Simulation summary

Q: What does r2SCAN on HSE06 geometries give for B on Si's site next to P on Si's site in alpha-quartz SiO2 (space group P3221) (charge +1, spin 1/2, about C1 symmetry, nucleus: O with 1 B at 1.47 Å and 1 Si at 1.67 Å, with the most spin)?
A: The quadrupole coupling eQVzz/h of ¹⁷O is 8.03 MHz and the net spin on the atom (in its Voronoi cell) is 0.429 electrons.

Q: What does PBE0-D3(BJ) give for the gas-phase reaction MoOBr3 → MoBr3 + O (remark: not checked against measurements)?
A: The bond dissociation enthalpy at 298 K is 571.7 kJ/mol and the reaction entropy at 298 K and 1 bar is 131 J/(mol K).